DFT results

orthorhombic Ti4Nb12GaB15 in Fmm2, orthorhombic by r2SCAN+rVV10 => N(E) within ~0.4 eV of E_F 0.284 states/eV per atom
hexagonal Nb2Mn3Pd in P63/mmc, hexagonal by r2SCAN+rVV10+SOC => N(E) within ~0.4 eV of E_F 0.875 states/eV per atom